Calculated properties

Crystal, Symmetry, Case, Method, Remark, Result
TiSi₂ (titanium disilicide), No. 63, "migration of the P interstitial, P on the Si site with that atom kicked out in the ground state, along the fastest diffusion direction, [001]", RPBE + harmonic transition-state theory on rescaled r²SCAN geometries and vibrations, "not checked against measurements; the lowest interstitial has a host atom off its site, which may take a high barrier to reach; in the undisturbed crystal it would dissolve less, bind to vacancies more strongly and perhaps move faster; one saddle of the network is mostly a move of host atoms, with an assumed prefactor; a lower path may have been missed; most of the impurity would be trapped at vacancies, so a measured diffusivity would be lower; reaching this path from the most stable site may cost more", "common logarithm of the diffusion constant in m² s⁻¹ at 100 °C -17.3; common logarithm of the diffusion constant in m² s⁻¹ at 400 °C -12.9; common logarithm of the diffusion constant in m² s⁻¹ at 800 °C -10.9; effective activation energy of diffusivity, −k_B d(ln D)/d(1/T), at 400 °C 0.73 eV; base-10 logarithm of the Arrhenius prefactor for diffusion in m²/s at 400 °C -7.5"
ordinary Ge–Ge bond in the vicinity of the interface of nitrided GeO₂ with (001) germanium, -, "site with 3 Ge and 1 O neighbors in amorphous GeO₂, 0.1 Å away from interface 2", r2SCAN meta-GGA, one site in one model; one charge is only metastable; not converged with the cell's size; the same calculation in HSE06 missed its lab check, "trap energy E_T − E_V for the 0/-1 transition, referenced to the Ge valence band 1.60 eV; trap energy E_T − E_V for the -1/-2 transition, referenced to the Ge valence band 0.32 eV"
gaseous Cu(MeCp)2, -, name: bis(methylcyclopentadienyl)copper, ωB97M-V//ωB97X-D3(BJ), not checked against measurements, vertical electron affinity (VEA) 1.63 eV; EA_adiab 2.05 eV
4H-silicon carbide, No. 186, "Al replacing Si complexed with Al replacing Si, 4H polytype, charge 0, spin 1, on the quasi-cubic site of Si and the quasi-cubic site of Si, about Cs symmetry, nucleus: Al with 4 C at 1.96 to 2.00 Å, part of the defect, 1.99 Å from the atom with the most spin, mean of 2 alike", PBEsol on HSE06 geometries, the ground state is unsure; probably depends on the cell's size, e²qQ/h of ²⁷Al 3.47 MHz; spin density integrated over the atom's Voronoi cell 0.025 electrons
regular Si-O bond near the interface of Si₄O₅N₂ on Si(001), -, "1.4 Å into the amorphous Si4O5N2 from interface 1, total charge 0, reaction: among the atoms of Si-O + H2, a step that breaks H-H and forms Si-H and O-H", HSE06 hybrid DFT, one path at one site in one model; a more direct path may be much lower; the products have a lower arrangement; not checked against measurements, E_TS − E_FS 1.20 eV
amorphous In-Ga mixed oxide with a molar In-to-Ga ratio of 3:1, -, "O atom (bonded to 3 In and 1 Ga; 3.09 Å from the defect) at an O vacancy with one H 3.6 Å away (charge -1; as H on metal; the missing O was bonded to 3 In and 1 Ga; the metals nearest to the vacant site are Ga at 1.3 Å, In at 1.7 Å, In at 2.6 Å, In at 2.6 Å and In at 3.7 Å)", HSE06 on r²SCAN geometries, "such values missed their lab check; a learned potential made the glass; metals trap two of the electrons, and in HSE06 such forms are almost never as stable as charge +1", oxygen-17 quadrupolar coupling C_Q -2.71 MHz
clean hexagonal La₂O₃(0001) slab, -, "ordered monolayer of the sulfonic acid C12H26O3S (R-SO3H → RSO3* + H*, R = dodecyl, H* on a surface anion), 3.74 molecules per square nanometre, with 2 in the computational cell", optB88-vdW on rev-vdW-DF2 geometries, not checked against measurements; includes a rearrangement of the surface, energy change per molecule on reaction of the gas with the uncoated surface (negative if energy is released) -4.26 eV
OH-terminated amorphous InGaZnO₄ (6.9 OH/nm²), -, "reaction O-H* + Ta(NMe2)5 → O-Ta(NMe2)4* + HNMe2 (first ligand exchange), A = 1.16 nm² per surface cell", HSE06-D3(BJ)//r²SCAN+rVV10, r2SCAN+rVV10 missed its lab check on barriers; a barrierless path may exist; crowded by its periodic images; one patch of a glass that a learned potential made; the saddle may be that of another motion, E_a from an intermediate 0.27 eV; apparent activation energy (TS relative to the separated reactants) -1.53 eV
"single Al adatom at an Sb-substituted A-type step of Al(111), with every second edge atom replaced by Sb", -, -, transition-state theory on RPBE with r²SCAN+rVV10's prefactor, "the same calculation in r2SCAN+rVV10 missed its lab check on barriers; the adatom is metastable, as it's lower once it enters or rearranges the surface; the added element's arrangement is assumed", periphery-diffusion hopping rate per path along the foot of the step at 25 °C 1.3e+09 s⁻¹; periphery-diffusion hopping rate per path along the foot of the step at 100 °C 6.2e+09 s⁻¹; periphery-diffusion hopping rate per path along the foot of the step at 250 °C 3.8e+10 s⁻¹; periphery-diffusion hopping rate per path along the foot of the step at 400 °C 1.1e+11 s⁻¹
Ga on Hf's site near the interface of amorphous HfO2 on amorphous InGaZn4O7, -, "2.1 Å into the amorphous HfO2 from interface 2, at a site bonded to 8 O", HSE06 hybrid DFT, one site in one model, "net spin moment, q = +1 0.00 Bohr magnetons; closest-neighbor bond length of the Ga atom, to O, charge state +1 1.927 Å; IAO charge of the Ga atom, charge state +1 0.98 e"
OsSi, Pm-3m, "free-standing 1.78 nm thick (111) film, 21 atomic layers, both faces Si-terminated", PBEsol on rescaled r²SCAN geometries, -, "g(E_F), electronic density of states per atom at the Fermi level 0.246 states/(eV atom)"
amorphous SiO2 with 4.1 OH per nm², -, "band of the N-C stretch of CH3 bonded to N (mixed with the C-C stretch of CH3 bonded to C; one mode per cell) at the reacting site after the step (O)2Hf(NEtMe)2* + H2O → (O)2Hf(NEtMe)(OH)* + HNEtMe (earlier: Hf(NEtMe)4 binds at O-H and loses NEtMe as HNEtMe, then the grafted group loses NEtMe as HNEtMe to another O-H), 1.5 nm² cell", DFT (PBEsol), "such values missed their lab check in r2SCAN+rVV10; one small patch, and a learned potential made the glass; the product may have lower forms", ω_harm 989 1/cm
diamond (carbon), -, "Sn-vacancy complex, charge -1, spin 1/2, about C2h symmetry, nucleus: Sn with 6 C at 2.08 to 2.09 Å, part of the defect, 2.09 Å from the atom with the most spin", PBEsol on HSE06 geometries, not a gapped ground state in this method, spin density integrated over the atom's Voronoi cell 0.023 electrons
"NH₂/OH/NH-terminated a-Si₂N₂O (1.7, 3.4 and 3.4 groups/nm², respectively)", -, "etch step (*NH)2(*O)SiF + HF(g) + H2O(g) → (*NH)2SiF2 + *OH + H2O(g) (HF breaking the Si-O back bond, with H2O as the proton's relay), Si center with initial d(Si–F) = 1.59 Å, d(Si–O) = 1.64 Å and d(Si–N) = 1.69, 1.71 Å, breaking the 1.64 Å bond, cell area 1.18 nm²", r²SCAN+rVV10, "a proton is already shared or passed in the adsorbed state; one patch of a glass that a learned potential made; one site of one small amorphous model; the surface is metastable, as it has a lower form", ZPE correction to the activation energy from the adsorbed state 0.02 eV; zero-point correction ΔE_ZPE to the adsorption energy of the co-adsorbed reactant pair 0.16 eV
Fe on In's site near the interface of amorphous HfO2 on amorphous In3GaZn2O8, -, "0.7 Å into the amorphous In3GaZn2O8 from interface 2, at a site bonded to 6 O, Fermi level at the VBM of amorphous In3GaZn2O8, against bcc Fe and tetragonal In", HSE06 hybrid DFT, one site in one model; a hybrid's energy for a metal is a doubtful reference; not checked against measurements, defect formation energy in charge state 0 0.11 eV; defect formation energy in charge state -1 2.83 eV
otherwise clean InSb(110), -, "reaction CH3* + H* → CH4(g) (recombinative desorption) at two top atoms that face each other across a trough (In-CH3 and Sb-H), 1.80 nm² cell", r²SCAN+rVV10, this method missed its lab check on barriers, "forward reaction barrier, E_a,fwd 0.82 eV; reverse activation energy from the adsorbed products 2.08 eV"